{"formula": "Ta3Ru", "sg": "P4/mmm", "case": "(212) surface", "xc": "DFT (r2SCAN)", "surface energy [J/m²]": 3.10}
{"formula": "AsMgPd(105) slab", "sg": "I4/mmm", "xc": "DFT (r2SCAN)", "surface energy [J/m²]": 0.30}